DFT results

| crystal | case | functional | remark | result |
|---|---|---|---|---|
| low-density amorphous structure of InGaZnO4 at 5.24 grams per cubic centimetre | Zn atom (neighbours O at 1.91, 1.96 and 2.07 Å; H at 1.59 Å; nearest metal Zn at 2.85 Å; 1.59 Å from the defect) at an O vacancy holding one H (charge -1; as H on metal; the missing O was bonded to 1 Ga and 2 Zn; nearest metals Zn at 1.6 Å, Ga at 1.7 Å, Zn at 2.1 Å, Zn at 2.8 Å and Zn at 3.7 Å) | r2SCAN meta-GGA | not checked against measurements; a learned potential made the glass; it may ionize in a larger cell; metals trap two of the electrons, and in HSE06 such forms are almost never as stable as charge +1; without the cell's charged background, about 0.2 eV higher per unit of positive charge; with the core hole its sign may differ | initial-state ΔBE(Zn 1s) vs. the Zn mean in the defect-free film 0.15 eV; change in the atom's initial-state Zn 1s binding energy on introducing the defect 0.24 eV |
| CuAu-ordered GaAlAs2 | point defect Cl_As, an ordered alloy, with the pure elements as reservoirs | r2SCAN with HSE06 band edges | not checked against measurements | formation energy with the Fermi level at midgap 0.83 eV; stable charge state q at midgap E_F 2 e |
| amorphous oxide with a metal composition of In:Ga:Zn = 1:2:1 | In atom (bonded to 5 O and 1 H; to 6 O without the defect; 1.92 Å from the defect) at interstitial H (charge -1; as H on metal; nearest metals Zn at 1.6 Å, In at 1.9 Å, Ga at 2.8 Å, In at 2.9 Å and In at 2.9 Å) | HSE06 on r2SCAN geometries | such values missed their lab check, which had only other elements; a learned potential made the glass; usually not the lowest form at this charge | C_Q (e²qQ/h) of ¹¹⁵In 115 MHz |
| Ni in place of one Ir atom 4.4 Å below the Al/Ir-terminated IrAl(110) surface | - | rev-vdW-DF2 | this method missed its lab check on pure metals | substitution energy E_sub (Ni from FM bulk Ni, Ir to bulk Ir) 0.75 eV |
| polar dissociation of an isolated GaH3(C2H4) molecule to GaH3⁻ and C2H4⁺ by electron impact | - | ωB97M-V//ωB97X-D3(BJ) | not checked against measurements | thermochemical reaction threshold ΔE(0 K) 10.32 eV |
| c-Si | point defect Nb_i, net spin 1 μB at charge 0 and 0 μB at charge -1 | DD-r2SCAN | such values missed their lab check | reorganization energy in charge state 0, from the optimized geometry of charge state -1 0.07 eV; Huang–Rhys S of the final charge state 0 after a vertical transition at the geometry of charge state -1 2.9; effective phonon energy at charge 0, 0/-1 configuration coordinate 25 meV; reorganization energy in charge state -1, from the optimized geometry of charge state 0 0.07 eV; Huang–Rhys S of the final charge state -1 after a vertical transition at the geometry of charge state 0 2.6; effective phonon energy at charge -1, 0/-1 configuration coordinate 27 meV |
| thermal ALD Al3Sc film deposited by pulsing Sc(Me-amd)3 first, AlCl3 second and H2 third onto Al3Sc(111) terminated by both Al and Sc | doses: 10 Pa for 2 s then 100 Pa for 10 s then 100 Pa for 10 s, with 5 s purges, Me-amd: N,N'-dimethylacetamidinate | a mean-field microkinetic model on rev-vdW-DF2 (worse than guessing on published processes) | this model missed its lab check; the precursor already loosens a ligand as it lands; the model has no sink for the precursor's carbon, so any that stays limits growth; saturation is unsure, as dense layers rebuild the surface; etching, with solid C favoured; that may be false, as this functional puts deposition too far uphill; the amount may depend on the film's assumed reach | net Al gain per ALD cycle at a substrate temperature of 400 °C -11 atoms/nm²; net Sc gain per ALD cycle at a substrate temperature of 400 °C -3.8 atoms/nm² |
| (118)[1-10] symmetric tilt grain boundary in MoSi2 with the C11b structure | - | r2SCAN meta-GGA | not checked against measurements | work of separation per unit area 3.04 J/m2 |
| monoclinic HfO2 | point defect Ir_i, net spin 2 μB at charge +5 and 1 μB at charge +4 | HSE06 hybrid DFT | an unsure charge correction; the host itself traps this carrier about as well | E(+5/+4) - E_VBM 0.02 eV; E_CBM - E(+5/+4) 5.70 eV |
| magnesium- and tungsten-codoped wurtzite AlN, with 25% and 8.33% of cation sites occupied, respectively | stress-free, one quasi-random Al32Mg12W4N48 cell | r2SCAN meta-GGA | the same calculation in HSE06 missed its lab check | calculated band gap (counting any defect levels) 0.67 eV |
| a-Ta2O5 with an OH site density of 4.7 sites/nm² | bis(ethylcyclopentadienyl)ruthenium adsorbed on a full inhibitor layer of acetylacetone (enol) (bound by Hacac + OH* → C5H7O2* + H2O; 3.1 per nm²), less one molecule per cell,, 1.27 nm² cell | optB88-vdW//r2SCAN+rVV10 | not checked against measurements; one patch of a glass that a learned potential made; the slab has a lower form | E_ads of the molecule (negative = bound) -1.37 eV |
| bare W(100) | one impact of a neutral 15 eV He atom, incident along the normal, on a line that passes 0.55 Å from W at the top and 1.49 Å from W 1.5 Å below the top, slab at 0 K | r2SCAN molecular dynamics | not checked against measurements; one trajectory, not a mean | kinetic energy of the scattered He 14.23 eV; energy ratio E_1/E_0 of the scattered He projectile 94.9 %; exit angle of the scattered He from the surface normal 59 °; He scattering angle on reflection (0 = undeflected) 121 ° |
| an O vacancy with added NH near the interface of amorphous SiO2 on amorphous InGaZnO4 (model 2) | 1.7 Å into the amorphous SiO2 from interface 1 | r2SCAN meta-GGA | one site in one model; one charge is only metastable; the passivant doesn't stay bonded at the defect; includes a wider rearrangement of the stack; the same calculation in HSE06 missed its lab check | (+3/+2) charge transition level above the VBM of amorphous InGaZnO4 -0.11 eV |
| single Rh adatom at a densely packed step edge of Cu(100) | - | RPBE | the adatom is metastable, as it's lower once it enters or rearranges the surface | energy at the lower step edge relative to the terrace -0.445 eV |
| a single W adatom on bare RuO2(110) | including any reaction with the surface | RPBE | the same calculation in r2SCAN+rVV10 missed its lab check; it reacts with the surface, and a lower structure may well be missing; the slab's magnetism may be an artefact | −E_ads, relative to the free atom (positive for stable adsorption) 8.63 eV |
| a-InGaO (In:Ga = 1:5) | Ga atom (neighbours O at 1.81, 1.84, 1.85 and 1.86 Å; nearest metal Ga at 2.84 Å; 2.88 Å from the defect) at interstitial H (charge 0; as unbonded H; nearest metals Ga at 2.2 Å, Ga at 2.9 Å, Ga at 3.0 Å, Ga at 3.1 Å and Ga at 3.1 Å) | r2SCAN meta-GGA | a learned potential made the glass; this method's Ga and In couplings were 30 to 70% too small in two measured radicals; the isotropic part lacks core polarization; this form is never the stable one in HSE06 | isotropic ⁶⁹Ga hyperfine interaction A_iso -17.5 MHz; ⁶⁹Ga principal HFCC (smallest in magnitude) -16.5 MHz; intermediate-magnitude principal value of the ⁶⁹Ga hyperfine tensor -17.9 MHz; principal value of A(⁶⁹Ga) with the largest magnitude -18.2 MHz |